Simulation summary

* SiO₂/Si₀.₇₅Ge₀.₂₅(001) system with the in-plane lattice parameter fixed to that of Si, O atom (bonded to 2 Si at 1.62 to 1.63 Å with an angle of 147°; 2.3 Å from the defect's centre; 4.5 Å into the amorphous SiO2 from the interface) at an O vacancy (charge 0; 5.6 Å into the amorphous SiO2 from the interface) in a stack: r2SCAN ΔSCF on HSE06 geometries (remark: atoms' shifts narrowly missed their lab check; one small model of the interface; the alloy is an ordered stand-in) EB − ⟨EB⟩ for O 1s (average taken inside the amorphous SiO₂ without the defect) -0.31 eV
* gallium zinc oxide (amorphous, 1 Ga per 1 Zn), O atom (neighbours Ga at 1.83 Å (which has 4 O), Zn at 1.96 Å (4 O), Zn at 2.10 Å (5 O), Zn at 2.19 Å (3 O); 2.8 Å from the defect) at interstitial H (charge -1; as H on metal; nearest metals Zn at 1.6 Å, Zn at 1.6 Å, Ga at 2.7 Å, Ga at 3.0 Å and Ga at 3.4 Å): r2SCAN ΔSCF (remark: not checked against measurements; a learned potential made the glass; usually not the lowest form at this charge; includes a lasting rearrangement of the glass; without the cell's charged background, about 0.2 eV higher per unit of positive charge) O 1s chemical shift in binding energy, referenced to the average of all O sites in the defect-free film 0.20 eV
* amorphous HfO₂ sandwiched between TiN(001) electrodes, O atom (bonded to 3 Hf at 2.04 to 2.13 Å; 2.0 Å from the defect's centre; 3.5 Å into the amorphous HfO2 from the electrode's outer plane) at interstitial H (1.6 Å into the amorphous HfO2 from the electrode's outer plane) in a stack: PBEsol ΔSCF on r2SCAN geometries (remark: atoms' shifts narrowly missed their lab check; one small model of the interface; the stack has a lower, rebuilt form; includes a wider rearrangement of the stack; atoms move off their sites) change in the same atom's O 1s binding energy on introducing the defect -0.07 eV, O 1s chemical shift due to initial-state effects, relative to the same atom in the defect-free system -0.29 eV, final-state contribution to the O 1s core-level shift relative to the same atom without the defect 0.22 eV
* indium zinc oxide (amorphous, 5 In per 1 Zn), O atom (of a hydroxyl; neighbours In at 2.23 Å (which has 5 O), In at 2.23 Å (5 O), In at 2.27 Å (6 O); H at 0.988 Å; 0.99 Å from the defect) at interstitial H (charge +1; as a hydroxyl; nearest metals In at 2.6 Å, In at 2.8 Å, In at 2.9 Å, In at 2.9 Å and In at 3.1 Å): r2SCAN ΔSCF (remark: a learned potential made the glass; without the cell's charged background, about 0.2 eV higher per unit of positive charge) O 1s chemical shift in binding energy, referenced to the average of all O sites in the defect-free film 1.92 eV
* pristine AlN (101̄0) facet, O atom (bonded to C, and to Al of the surface) of intact adsorbed hexafluoroacetylacetone (enol), surface concentration Γ = 1.08 nm⁻²: HSE06 ΔSCF on r2SCAN+rVV10 geometries (remark: not checked against measurements; at best metastable, as a reacted form is lower) O 1s XPS binding-energy shift relative to O bonded to C in gaseous 1,1,1,5,5,5-hexafluoro-2,4-pentanedione -2.21 eV
* gallium zinc oxide (amorphous, 1 Ga per 2 Zn), O atom (neighbours Ga at 1.91 Å (which has 4 O), Zn at 2.00 Å (4 O), Zn at 2.00 Å (4 O), Zn at 2.04 Å (4 O)), quenched sample no. 5, free of defects: HSE06 ΔSCF on r2SCAN geometries (remark: not checked against measurements; a learned potential made the glass) O 1s chemical shift in binding energy, referenced to the average of all O sites in the defect-free film 0.35 eV
* α-cristobalite SiO₂(101) slab with single (Q3) silanols at a coverage of 4.9 nm⁻², O atom (bonded to C and Ta; one of 5 alike) of intact adsorbed Ta(OEt)5, surface concentration Γ = 0.61 nm⁻²: r2SCAN ΔSCF on r2SCAN+rVV10 geometries (remark: not checked against measurements) core-level O 1s binding-energy shift (relative to O bonded to C and Ta in gaseous Ta(OEt)5) -0.16 eV, initial-state part of the O 1s shift (relative to O bonded to C and Ta in gaseous Ta(OEt)5) 0.53 eV
* amorphous Hf0.5Zr0.5O2 on amorphous SiO2, O atom (bonded to 3 Zr at 2.06 to 2.13 Å; 3.1 Å from the defect's centre; 5.5 Å into the amorphous Hf0.5Zr0.5O2 from the interface) at interstitial H (charge -2; spin moment 1 μB; 4.5 Å into the amorphous Hf0.5Zr0.5O2 from the interface) in a stack: HSE06 ΔSCF (remark: atoms' shifts narrowly missed their lab check; one small model of the interface; the mean of any spin-split line; includes a wider rearrangement of the stack) EB − ⟨EB⟩ for O 1s (average taken inside the amorphous Hf₀.₅Zr₀.₅O₂ without the defect) -0.54 eV
* amorphous In-Ga oxide (In:Ga = 3:1), O atom (neighbours Ga at 1.85 Å (which has 4 O), In at 2.14 Å (5 O), In at 2.18 Å (5 O); 2.61 Å from the defect) at an O vacancy (charge 0; the missing O was bonded to 3 In and 1 Ga; nearest metals In at 1.5 Å, In at 2.4 Å, Ga at 2.5 Å, In at 2.6 Å and In at 2.8 Å): LAK ΔSCF on r2SCAN geometries (remark: not checked against measurements; a learned potential made the glass; it may ionize in a larger cell; includes a lasting rearrangement of the glass) O 1s chemical shift in binding energy, referenced to the average of all O sites in the defect-free film 0.07 eV
* pristine TiN (100) facet, O atom (in OS; bonded to S, and to Ti of the surface) of reacted SOCl2 (split into OS (on Ti) and 2 × Cl (on Ti)), surface concentration Γ = 0.86 nm⁻²: PBEsol ΔSCF on r2SCAN+rVV10 geometries (remark: not checked against measurements; other products may be lower) BE(O 1s) + Φ(adsorbate-free surface) − BE(O 1s, O bonded to S in SOCl₂ gas) -5.62 eV
* amorphous InGaZnO₄ generated with a cooling rate of 270 K/ps, O atom (neighbours Ga at 1.87 Å (which has 4 O), Zn at 1.97 Å (4 O), Ga at 2.05 Å (4 O), Zn at 2.12 Å (4 O); 2.38 Å from the defect) at an O vacancy with one H 2.3 Å away (charge -1; as H on metal; the missing O was bonded to 2 In and 2 Zn; the metals nearest to the vacant site are Zn at 1.6 Å, In at 1.8 Å, Zn at 1.9 Å, In at 2.3 Å and Ga at 3.4 Å): LAK ΔSCF on r2SCAN geometries (remark: not checked against measurements; a learned potential made the glass; it may ionize in a larger cell; metals trap two of the electrons, and in HSE06 such forms are almost never as stable as charge +1; without the cell's charged background, about 0.2 eV higher per unit of positive charge) O 1s chemical shift in binding energy, referenced to the average of all O sites in the defect-free film 0.19 eV
* cubic CeO₂, Sc–vacancy complex (Sc_{Ce}–V_{O}), charge +1, atom: O with 4 Ce at 2.32 to 2.38 Å, 4.5 Å from the defect: PBEsol ΔSCF on r2SCAN geometries (remark: such values missed their lab check) O 1s core-level shift relative to the perfect crystal 0.20 eV
* monoclinic HfO2 in P21/c, C on O's site next to Ta on Hf's site, charge +3, on the O site with 3 Hf at 2.04 to 2.14 Å, atom: O with 1 C at 1.52 Å, 1 Ta at 2.11 Å and 2 Hf at 2.33 to 2.51 Å, 1.5 Å from the defect: r2SCAN ΔSCF (remark: such values missed their lab check) O 1s BE shift referenced to the same crystallographic site in the pristine host 2.27 eV, O 1s core-level binding energy shift relative to the average over O sites in the perfect crystal 2.03 eV, O 1s BE shift due to initial-state effects, relative to the same lattice site in the pristine bulk 2.44 eV, screening contribution to the O 1s binding-energy shift with respect to the corresponding site in the pristine crystal -0.17 eV
* pristine GaN (101̄0) facet, O atom (bonded to C, and to Ga of the surface) of intact adsorbed CoCp(CO)2, surface concentration Γ = 1.01 nm⁻²: HSE06 ΔSCF on r2SCAN+rVV10 geometries (remark: not checked against measurements) core-level O 1s binding-energy shift (relative to O bonded to C in gaseous CoCp(CO)2) -2.39 eV
* all-amorphous Al₂O₃-on-InGaZnO₄ stack, O atom (bonded to 1 H at 0.98 Å, 1 Ga at 1.92 Å and 2 In at 2.23 to 2.47 Å; bonded to the added H; 5.8 Å into the amorphous InGaZnO4 from the interface) at C on O's site with added H (charge +7; 4.6 Å into the amorphous InGaZnO4 from the interface) in a stack: PBEsol ΔSCF on HSE06 geometries (remark: atoms' shifts narrowly missed their lab check; one small model of the interface; includes a wider rearrangement of the stack; an unsure alignment; atoms move off their sites) EB − ⟨EB⟩ for O 1s (average taken inside the amorphous InGaZnO₄ without the defect) 2.29 eV, initial-state component of the O 1s binding-energy shift, referenced to the average peak position inside the pristine a-InGaZnO₄ 1.49 eV, core-hole screening part of the oxygen 1s XPS peak shift from the mean position inside the defect-free amorphous InGaZnO₄ layer 0.80 eV
* m-phase HfO₂(001) on an amorphous SiO₂ layer, O atom (bonded to 1 H at 0.97 Å and 2 Hf at 2.00 to 2.30 Å; bonded to the added H; 0.2 Å into the monoclinic HfO2 from the interface) at interstitial H (charge +1; 0.5 Å into the amorphous SiO2 from the interface) in a stack: HSE06 ΔSCF (remark: atoms' shifts narrowly missed their lab check; one small model of the interface) change in the same atom's O 1s binding energy on introducing the defect 2.93 eV
* pristine Cu₂O (111) facet, O atom (in C4H10AlO; bonded to C and Al) of reacted AlMe2(OiPr) (split into C4H10AlO (on Cu and O) and CH3 (on O)), surface concentration Γ = 0.81 nm⁻²: r2SCAN ΔSCF on r2SCAN+rVV10 geometries (remark: not checked against measurements; another termination may be more stable; the surface is metastable, as it has a lower form; includes a rearrangement of the slab; other products may be lower) O 1s core-level shift with respect to O bound to C and Al in gaseous dimethylaluminum isopropoxide -0.65 eV, initial-state part of the O 1s shift (relative to O bonded to C and Al in gaseous AlMe2(OiPr)) 0.76 eV, final-state (screening) part of the O 1s shift (relative to O bonded to C and Al in gaseous AlMe2(OiPr)) -1.41 eV
* monoclinic Ga₂O₃, Sn–H complex (Sn_{Ga}–Hᵢ), charge 0, on the Ga site with 6 O at 1.94 to 2.07 Å, atom: O with 2 Ga at 1.86 Å and 1 Sn at 2.03 Å, 2.0 Å from the defect: r2SCAN ΔSCF (remark: such values missed their lab check) O 1s BE shift referenced to the same crystallographic site in the pristine host 0.40 eV, O 1s core-level binding energy shift relative to the average over O sites in the perfect crystal 0.52 eV, O 1s BE shift due to initial-state effects, relative to the same lattice site in the pristine bulk 0.45 eV, screening contribution to the O 1s binding-energy shift with respect to the corresponding site in the pristine crystal -0.05 eV
* bare Mo(110), O atom (bonded to W, and to 3 Mo of the surface) of intact adsorbed WOCl4, coverage 0.89 per nm²: RPBE ΔSCF on r2SCAN+rVV10 geometries (remark: not checked against measurements; partly dissociated, with a bond stretched by over 18%; at best metastable, as a reacted form is lower) BE(O 1s) + Φ(adsorbate-free surface) − BE(O 1s, O bonded to W in WOCl₄ gas) -3.34 eV
* a-SiO₂/β-Ga₂O₃(001), O atom (bonded to 3 Ga at 1.84 to 1.92 Å; 1.3 Å into the β-Ga2O3 from the interface) in a stack: r2SCAN ΔSCF on HSE06 geometries (remark: atoms' shifts narrowly missed their lab check; one small model of the interface) O 1s core-level shift relative to the mean binding energy inside the β-Ga₂O₃ 0.21 eV
* hexagonal La₂O₃ in P3̄m1, Zr–vacancy complex (Zr_{La}–V_{La}), charge -2, atom: O with 1 Zr at 2.08 Å and 3 La at 2.48 to 2.92 Å, 2.1 Å from the defect: HSE06 ΔSCF on r2SCAN geometries (remark: such values missed their lab check) O 1s BE shift referenced to the same crystallographic site in the pristine host -0.05 eV, O 1s core-level binding energy shift relative to the average over O sites in the perfect crystal -0.31 eV
* orthorhombic Hf₀.₅Zr₀.₅O₂ capacitor with TiN(111) electrodes, O atom (bonded to 1 Zr at 2.02 Å and 3 Ti at 2.09 to 2.11 Å; 3.0 Å from the defect's centre; 1.1 Å outside the electrode's outer plane that the polarization points towards) at interstitial N (1.4 Å outside the electrode's outer plane that the polarization points towards) in a stack: r2SCAN ΔSCF (remark: atoms' shifts narrowly missed their lab check; one small model of the interface; the stack's own moments are left out; the shift's zero is unsure by a few tenths of an eV) O 1s binding-energy shift relative to the defect-free orthorhombic Hf₀.₅Zr₀.₅O₂ mean line, 3–5.5 Å from the metal interface -0.33 eV
* gallium zinc oxide (amorphous, 2 Ga per 1 Zn), O atom (neighbours Ga at 1.92 Å (which has 4 O), Zn at 1.94 Å (4 O), Zn at 2.00 Å (4 O), Zn at 2.16 Å (4 O)), quenched sample no. 4, free of defects: LAK ΔSCF on r2SCAN geometries (remark: not checked against measurements; a learned potential made the glass) O 1s chemical shift in binding energy, referenced to the average of all O sites in the defect-free film 0.16 eV
* indium gallium oxide (amorphous, 2 In per 1 Ga), O atom (neighbours Ga at 1.84 Å (which has 4 O), In at 2.18 Å (6 O), In at 2.26 Å (5 O); 2.58 Å from the defect) at interstitial H (charge -1; as H on metal; nearest metals Ga at 1.6 Å, In at 2.5 Å, In at 2.8 Å, In at 3.0 Å and Ga at 3.2 Å): r2SCAN ΔSCF (remark: not checked against measurements; a learned potential made the glass; usually not the lowest form at this charge; without the cell's charged background, about 0.2 eV higher per unit of positive charge) O 1s chemical shift in binding energy, referenced to the average of all O sites in the defect-free film 0.09 eV
* all-amorphous ZrO₂-on-Al₂O₃ stack, O atom (bonded to 3 Zr at 2.08 to 2.18 Å; 2.6 Å from the defect's centre; 4.5 Å into the amorphous ZrO2 from the other interface) at an O vacancy (charge 0; 5.5 Å into the amorphous ZrO2 from the interface) in a stack: PBEsol ΔSCF on HSE06 geometries (remark: atoms' shifts narrowly missed their lab check; one small model of the interface) EB − ⟨EB⟩ for O 1s (average taken inside the amorphous ZrO₂ without the defect) -0.12 eV, initial-state component of the O 1s binding-energy shift, referenced to the average peak position inside the pristine a-ZrO₂ 0.01 eV, core-hole screening part of the oxygen 1s XPS peak shift from the mean position inside the defect-free amorphous ZrO₂ layer -0.13 eV
* indium gallium oxide (amorphous, 1 In per 1 Ga), O atom (neighbours Ga at 1.82 Å (which has 4 O), Ga at 2.08 Å (4 O), In at 2.15 Å (6 O), In at 2.27 Å (6 O); 2.36 Å from the defect) at an O vacancy (charge 0; the missing O was bonded to 1 In and 2 Ga; nearest metals In at 1.5 Å, Ga at 1.8 Å, Ga at 2.5 Å, Ga at 3.0 Å and Ga at 3.6 Å): HSE06 ΔSCF on r2SCAN geometries (remark: not checked against measurements; a learned potential made the glass) O 1s chemical shift in binding energy, referenced to the average of all O sites in the defect-free film 0.44 eV
* Si4O5N2 on Si(001), O atom (bonded to 2 Si at 1.61 to 1.63 Å with an angle of 158°; 2.5 Å from the defect's centre; 0.6 Å into the amorphous Si4O5N2 from the interface) at a regular Si-Si bond with added F (charge +1; 0.9 Å into the Si from the interface) in a stack: PBEsol ΔSCF on HSE06 geometries (remark: atoms' shifts narrowly missed their lab check; one small model of the interface) EB − ⟨EB⟩ for O 1s (average taken inside the amorphous Si₄O₅N₂ without the defect) -0.14 eV, initial-state component of the O 1s binding-energy shift, referenced to the average peak position inside the pristine a-Si₄O₅N₂ 0.63 eV, core-hole screening part of the oxygen 1s XPS peak shift from the mean position inside the defect-free amorphous Si₄O₅N₂ layer -0.77 eV
* amorphous In-Ga-Zn oxide (In:Ga:Zn = 3:1:1), O atom (neighbours In at 2.12 Å (which has 4 O), In at 2.13 Å (4 O), In at 2.28 Å (6 O), In at 2.40 Å (6 O); 2.31 Å from the defect) at an O vacancy (charge +2; the missing O was bonded to 2 In and 2 Zn; nearest metals Zn at 2.1 Å, In at 2.2 Å, In at 2.4 Å, Zn at 3.1 Å and In at 3.8 Å): HSE06 ΔSCF on r2SCAN geometries (remark: not checked against measurements; a learned potential made the glass; without the cell's charged background, about 0.2 eV higher per unit of positive charge) O 1s chemical shift in binding energy, referenced to the average of all O sites in the defect-free film 0.90 eV
* monoclinic ZrO₂, F–Sr complex (F_{O}–Sr_{Zr}), charge -1, on the O site with 3 Zr at 2.05 to 2.16 Å, atom: O with 2 Zr at 1.95 to 2.05 Å and 1 Sr at 2.28 Å, 2.3 Å from the defect: r2SCAN ΔSCF (remark: such values missed their lab check) O 1s BE shift referenced to the same crystallographic site in the pristine host -0.58 eV, O 1s core-level binding energy shift relative to the average over O sites in the perfect crystal -0.81 eV, O 1s BE shift due to initial-state effects, relative to the same lattice site in the pristine bulk -0.65 eV, screening contribution to the O 1s binding-energy shift with respect to the corresponding site in the pristine crystal 0.07 eV
* a-SiO₂/a-InGaZnO₄ stack (model 2), O atom (bonded to 2 Ga at 1.90 to 1.94 Å, 1 In at 2.17 Å and 1 Zn at 2.28 Å; 2.9 Å from the defect's centre; 1.7 Å into the amorphous InGaZnO4 from the interface) at an O vacancy with added N (charge -1; 2.2 Å into the amorphous InGaZnO4 from the interface) in a stack: PBEsol ΔSCF on HSE06 geometries (remark: atoms' shifts narrowly missed their lab check; one small model of the interface; includes a wider rearrangement of the stack) EB − ⟨EB⟩ for O 1s (average taken inside the amorphous InGaZnO₄ without the defect) -0.16 eV, initial-state component of the O 1s binding-energy shift, referenced to the average peak position inside the pristine a-InGaZnO₄ -0.24 eV, core-hole screening part of the oxygen 1s XPS peak shift from the mean position inside the defect-free amorphous InGaZnO₄ layer 0.08 eV
* indium gallium oxide (amorphous, 1 In per 5 Ga), O atom (neighbours Ga at 1.82 Å (which has 4 O), Ga at 1.86 Å (4 O), In at 2.23 Å (6 O)), quenched sample no. 3, free of defects: LAK ΔSCF on r2SCAN geometries (remark: not checked against measurements; a learned potential made the glass) O 1s chemical shift in binding energy, referenced to the average of all O sites in the defect-free film 0.12 eV
* all-amorphous HfO₂-on-InGa₃Zn₂O₈ stack, O atom (bonded to 4 Hf at 2.05 to 2.80 Å; 3.6 Å from the defect's centre; 3.4 Å into the amorphous HfO2 from the interface) at an O vacancy with added 2 F (charge 0; 0.2 Å into the amorphous HfO2 from the interface) in a stack: PBEsol ΔSCF on HSE06 geometries (remark: atoms' shifts narrowly missed their lab check; one small model of the interface; includes a wider rearrangement of the stack; a lower structure may be missing) EB − ⟨EB⟩ for O 1s (average taken inside the amorphous HfO₂ without the defect) -0.37 eV, initial-state component of the O 1s binding-energy shift, referenced to the average peak position inside the pristine a-HfO₂ -0.35 eV, core-hole screening part of the oxygen 1s XPS peak shift from the mean position inside the defect-free amorphous HfO₂ layer -0.02 eV